Computed values

| crystal | space group | system | functional | γ_surf [J m-2] |
|---|---|---|---|---|
| tetragonal indium monotelluride | - | (110) face, terminated by half a plane of In, with Te beneath | r²SCAN+rVV10 | 0.3 |
| BaO4Sr3 | Pm-3m, #221 | (110) face, terminated by half a plane of Sr2O2, with BaSrO2 beneath | r2SCAN | 0.8 |